First-principles data

We ran ωB97M-V//r2SCAN+rVV10 on the reaction SiCl2(g) + Cl* → SiCl3* (insertion in a surface bond) at a surface Ge atom on Cl/Ge(001)-(2×1) (2.56 nm² surface cell) (remark: not checked against measurements) and found that its E_a from the adsorbed state is 0.24 eV, its transition state energy with respect to the isolated reactants is -0.07 eV, its reverse barrier is 2.03 eV and its E_a,overall (largest energy increase from any state to a later one) is 0.24 eV.
When the reaction OH* + EtOH → OEt* + H2O (EtOH = ethanol) on amorphous Al2O3 with 7.2 OH per 100 Å² of surface (1.11 nm² supercell) is calculated with r2SCAN+rVV10 (remark: this method missed its lab check on barriers; one patch of a glass that a learned potential made; the slab has a lower form), the activation barrier relative to the adsorbed state is 0.96 eV and the TS energy relative to separated reactants is -0.21 eV.
We ran rev-vdW-DF2//r2SCAN+rVV10 on the reaction SiH2(g) + Cl* → SiH2Cl* (insertion in a surface bond) at a surface Si atom on Cl-covered Si(111) (1.15 nm² cell) (remark: not checked against measurements; other bonds change too; the saddle covers only part of the step; the saddle may be that of another motion) and found that its barrier height with respect to an intermediate is 2.06 eV.
We ran r2SCAN on r2SCAN+rVV10 geometries on the reaction Si-O + H2 → Si-H + H-O of one molecule with one Si-O bond in borophosphosilicate glass with a 3:2:14 molar ratio of boron to phosphorus to silicon (model composition Si28B6P4O75) (at the bond with the lowest TS energy found) (remark: barely checked against measurements; the glass is a bond-switching model; probably about 0.2 eV too low, to judge by coupled cluster on molecules; a higher saddle may lie on the way) and found that its reaction barrier measured from the molecule's most stable state beside the bond is 1.55 eV.
We ran r2SCAN+rVV10 on the reaction O-SiMe3* + SiCl4 → O-SiCl3* + SiMe3Cl (inhibitor's displacement; following O-H* + SiMe3(NMe2) → O-SiMe3* + HNMe2; the grafted Si is bonded to one O of the surface) on SiO2(101) surface (α-cristobalite) bearing 4.9 OH/nm² as single silanols (1.63 nm² surface cell) (remark: not checked against measurements) and found that its E_a from the adsorbed state is 2.81 eV, its transition state energy with respect to the isolated reactants is 2.35 eV, its E_a,rev (from adsorbed products) is 2.98 eV and its overall energy barrier including desorption (largest rise from any state to a later one) is 2.81 eV.
When the etch step (*Ge)2(*GeF)SiF + H(g) → (*Ge)2SiHF + *GeF• (H• breaking the Si-Ge dimer bond, from the Si side) on Si0.5Ge0.5(100)-(2×1), with one F on each dimer atom (one Si at the site coordinated before the step to F at 1.59 Å and Ge at 2.38, 2.39 and 2.46 Å, 1.22 nm² simulation cell) is calculated with r2SCAN+rVV10 (remark: this method missed its lab check on barriers; no saddle was found; one random arrangement of the alloy; semilocal DFT tends to lower or remove radicals' barriers), the activation barrier relative to the initial state is 0.00 eV.
When the reaction N (adatom) + Si (top layer) → N (top layer) + Si (adatom) (an adatom's exchange into the top layer) on clean strained Si(001)-(2×1), ε_∥ = −3.0% (2.22 nm² surface cell) is calculated with rev-vdW-DF2//r2SCAN+rVV10 (remark: not checked against measurements), the forward reaction barrier, E_a,fwd is 0.78 eV and the reverse barrier is 0.87 eV.
When the etch step *La + *OH + HBr(g) → *La-Br + H2O(g) (HBr turning OH into H2O) on hydroxylated hexagonal La2O3(0001), with 10.0 OH per nm² (1.20 nm² surface cell) is calculated with RPBE//r2SCAN+rVV10 (remark: not checked against measurements; a higher saddle may lie on the way; a lower path may exist; the saddle covers only a later part of the step; the saddle may be that of another motion; the surface has many forms, and lower ones may exist; the surface is metastable, as it has a lower form), the activation barrier relative to the initial state is 0.45 eV and the TS energy relative to separated reactants is -1.13 eV.
When the reaction MoCp2H2 → MoH(C5H5)2* + H* (MoCp2H2 = bis(cyclopentadienyl)dihydridomolybdenum) on bare Ru(0001) (1.01 nm² cell) is calculated with optB88-vdW//r2SCAN+rVV10 (remark: r2SCAN+rVV10 missed its lab check on barriers; a higher saddle may lie on the way; a lower path may exist; a structure isn't fully relaxed; crowded by its periodic images; the adsorbed molecule has a nearly broken bond), the activation barrier relative to the adsorbed state is 1.64 eV.
We ran ωB97M-V//r2SCAN+rVV10 with a CCSD(T) cluster correction on the reaction Cl* + H* → HCl(g) (recombinative desorption) at the two atoms of one dimer (Si-Cl and C-H) on otherwise H-terminated Si(001)-(2×1) (2.36 nm² surface cell) (remark: r2SCAN+rVV10 missed its lab check on barriers; a lower path may exist) and found that its forward reaction barrier, E_a,fwd is 3.16 eV, its E_a,rev (from adsorbed products) is 0.28 eV and its overall energy barrier including desorption (largest rise from any state to a later one) is 3.16 eV.
We ran rev-vdW-DF2//r2SCAN+rVV10 on the reaction O-H* + RuCpEt(CO)2 → O-RuEt(CO)2* + CpH (RuCpEt(CO)2 = dicarbonyl(cyclopentadienyl)(ethyl)ruthenium) on Cu2O(100) with 5.6 bridging OH per nm² (a model of copper's native oxide) (1.43 nm² cell) (remark: r2SCAN+rVV10 missed its lab check on barriers; a higher saddle may lie on the way) and found that its activation barrier relative to the adsorbed state is 1.45 eV and its TS energy relative to separated reactants is 0.80 eV.
We ran optB88-vdW//r2SCAN+rVV10 on the reaction Ru(EtCp)* + H2 → RuH* + EtCpH on non-crystalline TiO2 with 4.1 OH groups per square nanometre and Ru(EtCp) grafted onto O by reaction of 1,1′-diethylruthenocene with a surface O-H group (EtCpH eliminated) (1.46 nm² supercell) (remark: not checked against measurements; a lower path may exist; includes a rearrangement of the surface; one patch of a glass that a learned potential made; the adsorbed molecule has a nearly broken bond; the saddle may be that of another motion) and found that its activation barrier relative to the adsorbed state is 3.99 eV.
We ran r2SCAN+rVV10 on the etch step HCl(g) → Cl (on 2 Hf) + H (on 1 O) (HCl splitting its H-Cl bond, starting over Hf and O) on bare monoclinic HfO2(001) (1.06 nm² cell) (remark: not checked against measurements; no saddle was found; the surface is metastable, as it has a lower form) and found that its activation barrier relative to the initial state is 0.00 eV.
When the reaction Ru(dmbd)(CO)3 → C9H9O3Ru* + H* (by C-H scission; Ru(dmbd)(CO)3 = tricarbonyl(2,3-dimethylbutadiene)ruthenium) on clean (0001) facet of Co (0.84 nm² supercell) is calculated with RPBE//r2SCAN+rVV10 (remark: r2SCAN+rVV10 missed its lab check on barriers; crowded by its periodic images), the activation barrier relative to the adsorbed state is 0.76 eV and the TS energy relative to separated reactants is 0.84 eV.
We ran optB88-vdW//r2SCAN+rVV10 on the reaction MoO2Br2 → MoO2Br2* (in which the surface's N-H bond parts) on AlN(0001) with a mixed 3:1 NH2:NH3 termination, one group on every top Al atom (1.00 nm² supercell) (remark: r2SCAN+rVV10 missed its lab check on barriers; includes a surface proton's move; the polar slab has an unscreened field) and found that its activation barrier relative to the adsorbed state is 0.74 eV.
When the reaction MoO2Cl2 → MoO2Cl* + Cl* at a full inhibitor layer of pyridine (bound by pyridine → C5H4N* + ½ H2; 4.6 per nm²) on clean (110) facet of Mo (1.54 nm² supercell) is calculated with rev-vdW-DF2//r2SCAN+rVV10 (remark: not checked against measurements; the adsorbed precursor is ionized, so this holds only at about one per cell), the activation barrier relative to the adsorbed state is 0.93 eV.
When the reaction Si-CH3 + HF → Si-F + CH4 of one molecule with one Si-CH3 bond in hydrogenated amorphous silicon carbon nitride (SiCN:H) with 39 at.% H (model composition Si36N22C28H54) (at the bond with the lowest TS energy found) is calculated with rev-vdW-DF2 on r2SCAN+rVV10 geometries (remark: barely checked against measurements; the glass is a bond-switching model; probably about 0.2 eV too low, to judge by coupled cluster on molecules), the reaction barrier measured from the molecule's most stable state beside the bond is 1.70 eV.
When the reaction O-H* + HfCp2Cl2 → O-Hf(C5H5)2Cl* + HCl (HfCp2Cl2 = dichlorobis(cyclopentadienyl)hafnium) on amorphous WO3 with an OH density of 4.1 nm⁻², as a model of native W oxide (1.46 nm² supercell) is calculated with optB88-vdW//r2SCAN+rVV10 (remark: r2SCAN+rVV10 missed its lab check on barriers; a lower path may exist; a structure isn't fully relaxed; one patch of a glass that a learned potential made), the activation barrier relative to the adsorbed state is 0.66 eV and the TS energy relative to separated reactants is -0.50 eV.
We ran rev-vdW-DF2//r2SCAN+rVV10 on the reaction BH3(g) → BH2* + H* (dissociative adsorption) at the two atoms of one dimer (bare Si and bare Si) on clean Si(001)-2×1 having a lone antimony atom in the subsurface position just under the site (2.36 nm² surface cell) (remark: r2SCAN+rVV10 missed its lab check on barriers; a barrierless path may exist) and found that its E_a from the adsorbed state is 0.08 eV, its transition state energy with respect to the isolated reactants is -1.66 eV and its reverse barrier is 0.03 eV.
When the reaction Si-N + H2 → Si-H + H-N of one molecule with one Si-N bond in silicon-rich hydrogenated amorphous silicon nitride (SiN:H) with 13% H (modelled as Si52N56H16) (at the bond with the lowest transition state found) is calculated with rev-vdW-DF2 on r2SCAN+rVV10 geometries (remark: barely checked against measurements; the glass is a bond-switching model; probably about 0.2 eV too low, to judge by coupled cluster on molecules), the reaction barrier measured from the molecule's most stable state beside the bond is 1.44 eV.
When the ligand transfer F* + SiCl4 → Cl* + SiFCl3, which hands Cl to the added Zr atom (originally bonded to 6 F) on β-phase ZrF4(100) with a single added ZrF4 unit (1.54 nm² surface cell) is calculated with HSE06-D3(BJ)//r2SCAN+rVV10 (remark: r2SCAN+rVV10 missed its lab check on barriers), the E_a from the adsorbed state is 0.73 eV, the TS energy relative to separated reactants is 0.20 eV, the reverse activation barrier relative to the adsorbed products is 0.97 eV and the overall barrier including desorption (largest rise from any state to a later one) is 0.73 eV.
When the etch step *Ga + *OH + HF(g) + HF(g) → *Ga-F + HF(g) + H2O(g) (HF turning OH into H2O, with a second HF as the proton's relay, with its F going to Ga) on amorphous InGaZnO4 slab with an areal density of 6.9 OH per nm² (1.16 nm² surface cell) is calculated with HSE06-D3(BJ)//r2SCAN+rVV10 (remark: not checked against measurements; a barrierless path may exist; a higher saddle may lie on the way; one patch of a glass that a learned potential made; the saddle covers only a later part of the step; the surface is metastable, as it has a lower form), the activation barrier relative to the initial state is 0.09 eV, the TS energy relative to separated reactants is -1.60 eV and the overall barrier including desorption (largest rise from any state to a later one) is 1.36 eV.
We ran HSE06-D3(BJ)//r2SCAN+rVV10 with a CCSD(T) cluster correction on the etch step (*N)2(*NH)Si(OH) + HCOOH(g) → (*N)(*NH)Si(OCHO)(OH) + *NH (HCOOH breaking the Si-N back bond (to *N)) on β-Si3N4(0001) slab capped with 6.0 NH2/nm² and 6.0 NH/nm² (1.50 nm² surface cell) (remark: r2SCAN+rVV10 missed its lab check on barriers; a higher saddle may lie on the way) and found that its E_a (from the adsorbed state) is 1.99 eV, its barrier height relative to the separated reactants is 1.31 eV, its energy barrier for the reverse reaction, starting from an intermediate is 0.19 eV and its overall activation barrier ΔE‡ (largest uphill difference between any state and a subsequent one) is 1.99 eV.
We ran r2SCAN+rVV10 on the reaction O-H* + Ru(EtCp)(NC4H4) → O-Ru(EtCp)* + pyrrole (Ru(EtCp)(NC4H4) = (ethylcyclopentadienyl)(pyrrolyl)ruthenium) on amorphous MoO3 with 4.1 OH/nm² (model of the native oxide on Mo) (1.46 nm² supercell) (remark: this method missed its lab check on barriers; from a constrained structure, not a true saddle; one patch of a glass that a learned potential made) and found that its activation barrier relative to the adsorbed state is 0.59 eV and its TS energy relative to separated reactants is -0.84 eV.
When the reaction Si-O + H2O → Si-OH + H-O of one molecule with one Si-O bond in Y2Si2O7 in non-crystalline form (at one typical 1.66 Å bond of the attacked SiO4 unit, leaving O shared by 1 Si and 2 Y, its other bonds at 99° and 126° to this one) is calculated with r2SCAN+rVV10 (remark: barely checked against measurements; a learned potential made the glass; other bonds change too; probably about 0.2 eV too low, to judge by coupled cluster on molecules; the search is unsure in glasses with a metal; includes the molecule's move from another atom, where it may react more easily; a higher saddle may lie on the way), the reaction barrier measured from the molecule's most stable state beside the bond is 0.65 eV.
We ran rev-vdW-DF2//r2SCAN+rVV10 on the etch step *ReBr2 + *Br → ReBr3(g) (the Re is an adatom, and takes Br from the terrace) on (0001) surface of rhenium carrying 3.8 Br per nm² on the terrace (1.05 nm² surface cell) (remark: not checked against measurements; other bonds change too) and found that its ΔE‡ is 0.90 eV and its reverse activation barrier relative to the adsorbed products is 0.05 eV.
We ran rev-vdW-DF2//r2SCAN+rVV10 on the reaction acetone → C3H5O* + H* (by C-H scission, with the H going to the surface's N) on bare (100) face of TiN (1.16 nm² supercell) (remark: r2SCAN+rVV10 missed its lab check on barriers; its electronic state is in doubt) and found that its activation barrier relative to the adsorbed state is 0.95 eV and its TS energy relative to separated reactants is -0.01 eV.
We ran r2SCAN+rVV10 on the reaction As-As + H2O → As-OH + H-As of one molecule with one As-As bond in As2Se3 in non-crystalline form (at one 2.52 Å bond picked for a low transition state, with the attacked As bonded to 2 Se and 1 As, and the leaving As to 2 Se and 1 As at angles of 86° and 96° to the bond) (remark: barely checked against measurements; a learned potential made the glass; other bonds change too; probably about 0.2 eV too low, to judge by coupled cluster on molecules; the highest of 2 saddles) and found that its reaction barrier measured from the molecule's most stable state beside the bond is 0.72 eV.
When the reaction SiH4(g) → SiH3* + H* (dissociative adsorption) at the two atoms of one dimer (bare As and bare As) on bare GaAs(001)-β2(2×4) (dimer in the top layer, surface cell of 2.55 nm²) is calculated with HSE06-D3(BJ)//r2SCAN+rVV10 (remark: r2SCAN+rVV10 missed its lab check on barriers; a lower path may exist), the E_a from the adsorbed state is 2.12 eV, the transition state energy with respect to the isolated reactants is 1.65 eV, the reverse barrier is 1.26 eV and the E_a,overall (largest energy increase from any state to a later one) is 2.12 eV.
When the reaction Ru(tmm)(CO)3 → RuC7H6O3* (in which its C bonds to the surface's O; Ru(tmm)(CO)3 = tricarbonyl(trimethylenemethane)ruthenium) on hydroxylated (-111) surface of monoclinic ZrO2, with 4.5 bridging OH groups per nm² (1.33 nm² supercell) is calculated with r2SCAN+rVV10 (remark: this method missed its lab check on barriers), the activation barrier relative to the adsorbed state is 0.76 eV and the TS energy relative to separated reactants is -0.03 eV.
We ran rev-vdW-DF2//r2SCAN+rVV10 on the reaction H* + H* → H2(g) (recombinative desorption) at neighbouring atoms of two dimers in one row (Ge-H and Ge-H) on H-passivated Ge(001) (2×1) in which the first atom's dimer partner is one Sn atom (2.56 nm² surface cell) (remark: r2SCAN+rVV10 missed its lab check on barriers) and found that its forward reaction barrier, E_a,fwd is 1.36 eV and its E_a,rev (from adsorbed products) is 0.30 eV.
When the reaction MoCp2H2 → C10H11Mo* + H* (by C-H scission, with further changes of bonds; MoCp2H2 = bis(cyclopentadienyl)dihydridomolybdenum) on bare C54-phase TiSi2(001) (1.57 nm² supercell) is calculated with r2SCAN+rVV10 (remark: this method missed its lab check on barriers; a higher saddle may lie on the way; the adsorbed molecule has a nearly broken bond; the slab has a lower form), the activation barrier relative to the adsorbed state is 0.43 eV.